Simulation summary

We ran DFT-r2SCAN on NbSnS2Se2 (P-3m1) (+2.4% biaxial strain in the (0001) plane) and found that its density of states within about 0.2 eV of the Fermi energy is 0.395 states/eV per atom.